Calculated properties

[HSE] NaGaAs in C2/m: theoretical direct gap Eg,dir = 0.953 eV